{"formula": "bare β-Si3N4(10-10)", "case": "O atom (bonded to 2 O) of intact adsorbed O3, coverage 0.76 per nm²", "xc": "r2SCAN+rVV10", "remark": "a bond of the surface opens", "bond length O-O [Å]": 1.47, "height above the adsorbate-free surface's top heavy atom [Å]": 2.1}
{"formula": "C-type yttria", "case": "complex formed by a Hf-on-Y substitution and the O self-interstitial, q = +1, point group C1", "xc": "PBEsol at r2SCAN's lattice", "bond length O-O (at the defect) [Å]": 1.472}
{"formula": "NH-terminated TiN(111) (1 ML of NH on the sites of the next N layer)", "case": "O atom (bonded to O, and to Ti of the surface; one of 2 alike) of intact adsorbed O3, adsorption density 1.08 nm⁻²", "xc": "r2SCAN+rVV10", "remark": "an idealized termination; at best metastable, as a reacted form is lower; a bond of the surface opens", "bond length O-O [Å]": 1.45, "bond length O-Ti (to the surface) [Å]": 1.95, "height above the adsorbate-free surface's top heavy atom [Å]": 2.5}
{"formula": "hexagonal La2O3", "sg": "P-3m1", "case": "Hf on La's site next to interstitial O, charge +1, at a 6-fold site of O, C1 symmetry", "xc": "RPBE at r2SCAN's lattice", "bond length O-O (at the defect) [Å]": 1.473}
{"formula": "monoclinic zirconium dioxide", "case": "complex formed by a Cl-on-O substitution and the O self-interstitial, charge state +1, 3-fold coordinated O site, C1 symmetry", "xc": "HSE06 at r2SCAN's lattice", "bond length O-O (at the defect) [Å]": 1.451}
{"formula": "ferroelectric orthorhombic hafnia", "case": "complex formed by a Si-on-Hf substitution and the O self-interstitial, q = 0, point group C1", "xc": "HSE06 at r2SCAN's lattice", "remark": "the structure may be metastable in r2SCAN", "bond length O-O (at the defect) [Å]": 1.403, "mean distance from Si to 2 O neighbours (for the defect's Si) [Å]": 1.754}